DFT (r2SCAN) run on CaZn0.5Au1.5 [Imma], randomly mixed alloy finished: volume = 21.8 Å³/atom